Computed values

crystal  symmetry  system  functional  remark  top zone-centre optical mode [cm⁻¹]
GeF4  I-43m, No. 217  under 6 GPa pressure  vdW-DF-cx  without LO-TO splitting  713